Ni1 Si2 (Fm-3m, No. 225) was studied in DFT (PBE), where its density of states within about 0.2 eV of the Fermi energy equals 0.292 states/eV per atom and its Fermi velocity averaged over the Fermi surface equals 6.635 10⁵ m/s.
the In1 Li1 O1(110) surface (P4/mmm, No. 123) (4.1 Å thick film) was studied in WC, where its density of states within about 0.2 eV of the Fermi energy equals 0.227 states/eV per atom.
Within DFT-LDA, the Al3 Cu2(001) surface (Immm, No. 71) (6.9 Å thick film) is found to have a density of states within about 0.2 eV of the Fermi energy of 0.290 states/eV per atom.
the Au1 Pd1 Zn2(110) surface (Fm-3m, No. 225) (4.4 Å thick film) was studied in DFT (PBE) (remark: doubtful), where its density of states within about 0.2 eV of the Fermi energy equals 0.329 states/eV per atom.
Within DFT (PBEsol), Mo1 N2 Nb1 (P-6m2, No. 187) is found to have a density of states within about 0.2 eV of the Fermi energy of 0.440 states/eV per atom, a Fermi velocity averaged over the Fermi surface of 4.037 10⁵ m/s, an isotropic shear modulus μ (Hill approximation) of 154.9 GPa, a VRH Young's modulus of 405.7 GPa, an elastic constant C11 of 609.5 GPa and an elastic constant C12 of 236.9 GPa.
Within DFT (PBE), the Si2 Zr1(001) surface (Cmcm, No. 63) (7.4 Å thick film) is found to have a density of states within about 0.2 eV of the Fermi energy of 0.404 states/eV per atom.
Within revPBE, the Co1 O1 Pt1 Se1(11-20) surface (R3m, No. 160) (7.9 Å thick film) is found to have a density of states within about 0.2 eV of the Fermi energy of 0.594 states/eV per atom.
Within PW91, the Al1 Ni1(001) surface (P213, No. 198) (11.6 Å thick film) is found to have a density of states within about 0.2 eV of the Fermi energy of 0.340 states/eV per atom.
the MnP-type NiSi(001) surface (11.0 Å thick film) was studied in r2SCAN meta-GGA, where its density of states within about 0.2 eV of the Fermi energy equals 0.350 states/eV per atom.
ScHf4N5 (I4/m) was studied in WC, where its density of states within about 0.2 eV of the Fermi energy equals 0.262 states/eV per atom.
Within r2SCAN meta-GGA, the (11-20) surface of In2CO (P3m1) (5.6 Å film) is found to have a density of states within about 0.2 eV of the Fermi energy of 0.280 states/eV per atom.
Within DFT-LDA, the orthorhombic TiNiSi(001) surface (Pnma, No. 62) (7.0 Å thick film) is found to have a density of states within about 0.2 eV of the Fermi energy of 1.030 states/eV per atom.
Within DFT (PBEsol), the Co(001) surface (Fm-3m, No. 225) (8.7 Å thick film) is found to have a density of states within about 0.2 eV of the Fermi energy of 1.166 states/eV per atom, a DOS spin polarization near E_F of -74.85 % and a largest local spin magnetic moment μ_spin of 1.855 μB.
The (11-20) surface of δ′-NbN (P63/mmc) (7.4 Å film) was studied in DFT (PBE), where its density of states within about 0.2 eV of the Fermi energy equals 0.525 states/eV per atom.
Within r2SCAN meta-GGA, the Ni2 Si1(110) surface (Fm-3m, No. 225) (5.6 Å thick film) is found to have a density of states within about 0.2 eV of the Fermi energy of 0.353 states/eV per atom.
Within DFT-LDA, the L21 Co2FeGe(110) surface (4.0 Å thick film) is found to have a density of states within about 0.2 eV of the Fermi energy of 0.897 states/eV per atom, a DOS spin polarization near E_F of -35.50 % and a largest local spin magnetic moment μ_spin of 2.906 μB.
Within PBE+D3(BJ), a 2D slab of La1 Te3 (Cmcm, No. 63) (2 layers thick) (remark: doubtful) is found to have a density of states within about 0.2 eV of the Fermi energy of 0.257 states/eV per atom.
The (001) surface of orthorhombic PtSi (Pnma) (8.9 Å film) was studied in DFT (PBE), where its density of states within about 0.2 eV of the Fermi energy equals 0.423 states/eV per atom.
The (100) surface of Fe3Ni2 (C2/m) (11.3 Å film) was studied in AM05, where its density of states within about 0.2 eV of the Fermi energy equals 1.040 states/eV per atom, its DOS spin polarization near E_F equals -42.33 % and its largest local spin magnetic moment μ_spin equals 2.611 μB.
A (110) film of LiPd2Sn (about 9 Å thick, with Hf for the outermost Sn) was studied in AM05 (remark: doubtful), where its density of states within about 0.2 eV of the Fermi energy equals 0.472 states/eV per atom.
The (001) surface of rutile VO2 (P42/mnm) (5.6 Å film) was studied in DFT (PBEsol), where its density of states within about 0.2 eV of the Fermi energy equals 0.489 states/eV per atom, its DOS spin polarization near E_F equals 92.97 % and its largest local spin magnetic moment μ_spin equals 1.096 μB.
Nb1 S1 Se1 (R3m, No. 160) was studied in vdW-DF, where its density of states within about 0.2 eV of the Fermi energy equals 0.900 states/eV per atom and its Fermi velocity averaged over the Fermi surface equals 2.317 10⁵ m/s.
the Cu2 Se2 Tl1(101) surface (I4/mmm, No. 139) (3.7 Å thick film) was studied in DFT (PBE) (remark: doubtful), where its density of states within about 0.2 eV of the Fermi energy equals 0.264 states/eV per atom.
the C1 N2 Ti3(010) surface (Immm, No. 71) (4.2 Å thick film) was studied in optB88-vdW, where its density of states within about 0.2 eV of the Fermi energy equals 0.445 states/eV per atom.